Crystal  System  Functional  Remark  Result
clean TiN (100) facet  reaction [C6H6N]* + AlHMe2 → Me* + [C6H6N]AlHMe* (AlHMe2 = hydridodimethylaluminium) at a full inhibitor layer of aniline (bound by aniline → C6H6N* + ½ H2; 4.5 per nm²), less one molecule per cell,, 1.78 nm² supercell  optB88-vdW//r2SCAN+rVV10  not checked against measurements; in the adsorbed product the ligand only bridges to the surface  reaction energy (from the separated reactants to the adsorbed products) -1.22 eV
hydroxylated m-HfO2(-111) (2.3 terminal OH/nm², 2.3 bridging OH/nm²)  reaction O-H* + HfCl4 → O-HfCl3* + HCl at a full inhibitor layer of (dimethylamino)trimethylsilane (bound by SiMe3(NMe2) + H* → SiC3H9* + C2H7N; 3.1 per nm²), less one molecule per cell,, 1.31 nm² supercell  ωB97M-V//r2SCAN+rVV10  not checked against measurements; the reference layer relaxed to a lower form  reaction energy (from the separated reactants to the separated products) -1.69 eV